Simulation summary

The band of the O-H stretch of weakly hydrogen-bonded OH bonded to Si (one mode per cell) at the reacting site after the step O-Hf(OMe)3* + H2S → O-Hf(OMe)2(SH)* + MeOH (earlier: Hf(OMe)4 monomer binds at O-H and loses OMe as MeOH) on hydroxylated α-cristobalite SiO2(101) (single silanols, 4.9 OH/nm²) (1.6 nm² cell) was studied in PBEsol (remark: not checked against measurements; the product may have lower forms; rough, from few k-points), where its infrared intensity (per cell, summed over both in-plane directions) equals 820 km/mol.